{"formula": "HgCoCd₂Te₄", "sg": "Pmm2, orthorhombic", "xc": "MACE-MPA-0 (machine-learned potential)", "θD from the mean sound velocity [K]": 158.4}
{"formula": "GaAg₇", "sg": "Fmmm, orthorhombic", "xc": "DFT (PBEsol)", "θD from the mean sound velocity [K]": 203.8}